First-principles data

| formula | space group | theory | result |
|---|---|---|---|
| monoclinic RbGeBrF2 | P21/m | r2SCAN+rVV10 | mean Bader charge (Rb) 0.89 e; mean Bader charge (Ge) 1.31 e; mean Bader charge (Br) -0.65 e; mean Bader charge (F) -0.78 e |
| orthorhombic LiH2PO4 | Pna21 | r²SCAN | mean Bader charge (Li) 0.91 e; mean Bader charge (H) 0.67 e; mean Bader charge (P) 3.88 e; mean Bader charge (O) -1.53 e |
| orthorhombic CsSmGeSe4 | P212121 | r2SCAN+rVV10 | mean Bader charge (Cs) 0.82 e; mean Bader charge (Sm) 1.90 e; mean Bader charge (Ge) 1.01 e; mean Bader charge (Se) -0.93 e |
| LiTlZnTe2 | C2/m | r2SCAN+rVV10 | mean Bader charge (Li) 0.87 e; mean Bader charge (Tl) 0.51 e; mean Bader charge (Zn) 0.56 e; mean Bader charge (Te) -0.97 e |
| Ba5Ge3F | I4/mcm | r²SCAN | mean Bader charge (Ba) 1.19 e; mean Bader charge (Ge) -1.70 e; mean Bader charge (F) -0.89 e |
| orthorhombic Ba5As4 | Cmce | r2SCAN+rVV10 | mean Bader charge (Ba) 1.27 e; mean Bader charge (As) -1.58 e |
| tetragonal Y2Pt4Ga3Si | P-4m2 | r²SCAN | mean Bader charge (Y) 1.84 e; mean Bader charge (Pt) -1.44 e; mean Bader charge (Ga) 0.46 e; mean Bader charge (Si) 0.70 e |
| triclinic RbZn2(HPO4)(PO4) | P-1 | r²SCAN | mean Bader charge (Rb) 0.91 e; mean Bader charge (Zn) 1.41 e; mean Bader charge (H) 0.66 e; mean Bader charge (P) 3.88 e; mean Bader charge (O) -1.52 e |
| trigonal ZnCm6Si2S14 | P3 | r²SCAN | mean Bader charge (Zn) 0.98 e; mean Bader charge (Cm) 1.89 e; mean Bader charge (Si) 2.72 e; mean Bader charge (S) -1.27 e |
| monoclinic Rb2Te2Se3 | C2/m | r2SCAN+rVV10 | mean Bader charge (Rb) 0.82 e; mean Bader charge (Te) 0.21 e; mean Bader charge (Se) -0.68 e |
| orthorhombic C14H9CuN6S | Ama2 | r2SCAN+rVV10 | mean Bader charge (Cu) 0.79 e; mean Bader charge (C) 0.43 e; mean Bader charge (N) -1.30 e; mean Bader charge (H) 0.09 e; mean Bader charge (S) 0.14 e |
| YHfCo4 | F-43m | r²SCAN | mean Bader charge (Y) 1.46 e; mean Bader charge (Hf) 1.34 e; mean Bader charge (Co) -0.70 e |
| ScPSe3S | P-1 | r2SCAN+rVV10 | mean Bader charge (Sc) 1.81 e; mean Bader charge (P) 0.73 e; mean Bader charge (Se) -0.56 e; mean Bader charge (S) -0.88 e |
| monoclinic RbAgMoO4 | P21/m | r²SCAN | mean Bader charge (Rb) 0.90 e; mean Bader charge (Ag) 0.70 e; mean Bader charge (Mo) 2.66 e; mean Bader charge (O) -1.06 e |
| trigonal Rb3Zn2CoF9 | P-3m1 | r2SCAN+U | mean Bader charge (Rb) 0.90 e; mean Bader charge (Zn) 1.52 e; mean Bader charge (Co) 1.54 e; mean Bader charge (F) -0.81 e |
| monoclinic Fe2C2N3H3F5 | C2/c | r²SCAN | mean Bader charge (Fe) 1.85 e; mean Bader charge (C) 1.12 e; mean Bader charge (N) -1.01 e; mean Bader charge (H) 0.31 e; mean Bader charge (F) -0.77 e |
| monoclinic Ag2SeF6 | C2/m | r²SCAN | mean Bader charge (Ag) 0.82 e; mean Bader charge (Se) 2.33 e; mean Bader charge (F) -0.66 e |
| rhombohedral CaPbLa2O6 | R3 | r²SCAN | mean Bader charge (Ca) 1.57 e; mean Bader charge (Pb) 2.08 e; mean Bader charge (La) 2.14 e; mean Bader charge (O) -1.32 e |
| monoclinic C6H12O | Pc | r2SCAN+rVV10 | mean Bader charge (C) 0.10 e; mean Bader charge (H) 0.05 e; mean Bader charge (O) -1.20 e |
| Gd2Cu2O2SeS | P4mm | r²SCAN | mean Bader charge (Gd) 2.07 e; mean Bader charge (Cu) 0.39 e; mean Bader charge (O) -1.35 e; mean Bader charge (Se) -1.08 e; mean Bader charge (S) -1.13 e |
| tetragonal K10Po4Se | I4/m | r2SCAN+rVV10 | mean Bader charge (K) 0.77 e; mean Bader charge (Po) -1.52 e; mean Bader charge (Se) -1.57 e |
| tetragonal Ca5Pt2Bi | I4/mcm | r²SCAN | mean Bader charge (Ca) 1.31 e; mean Bader charge (Pt) -2.17 e; mean Bader charge (Bi) -2.24 e |
| orthorhombic Sr4Pd3Cu | Pmm2 | r²SCAN | mean Bader charge (Sr) 1.28 e; mean Bader charge (Pd) -1.40 e; mean Bader charge (Cu) -0.94 e |
| rhombohedral Sc2VCo3 | R-3m | r²SCAN | mean Bader charge (Sc) 1.47 e; mean Bader charge (V) 0.44 e; mean Bader charge (Co) -1.13 e |
| tetragonal TiRhIn5 | P4/mmm | r²SCAN | mean Bader charge (Ti) 1.08 e; mean Bader charge (Rh) -0.96 e; mean Bader charge (In) -0.02 e |
| Ca2MgAg4Zn3 | P-4m2 | r²SCAN | mean Bader charge (Ca) 1.43 e; mean Bader charge (Mg) 1.45 e; mean Bader charge (Ag) -0.91 e; mean Bader charge (Zn) -0.22 e |
| rhombohedral Ag2AuF | R3m | r²SCAN | mean Bader charge (Ag) 0.43 e; mean Bader charge (Au) -0.13 e; mean Bader charge (F) -0.74 e |
| tetragonal Fe3RhPt2 | P4/mmm | r²SCAN | mean Bader charge (Fe) 0.76 e; mean Bader charge (Rh) -0.66 e; mean Bader charge (Pt) -0.81 e |
| orthorhombic PdPt3Ge2 | Pmc21 | r²SCAN | mean Bader charge (Pd) -0.02 e; mean Bader charge (Pt) -0.47 e; mean Bader charge (Ge) 0.71 e |
| orthorhombic SmBiW2O9 | Pnma | r²SCAN | mean Bader charge (Sm) 2.33 e; mean Bader charge (Bi) 1.99 e; mean Bader charge (W) 3.07 e; mean Bader charge (O) -1.16 e |
| orthorhombic C6H4B2O4 | Pbca | r2SCAN+rVV10 | mean Bader charge (C) 0.35 e; mean Bader charge (H) -0.27 e; mean Bader charge (B) 2.24 e; mean Bader charge (O) -1.37 e |
| Hf2TiNi2Rh2As4 | Pm | r²SCAN | mean Bader charge (Hf) 1.73 e; mean Bader charge (Ti) 1.43 e; mean Bader charge (Ni) -0.22 e; mean Bader charge (Rh) -0.69 e; mean Bader charge (As) -0.77 e |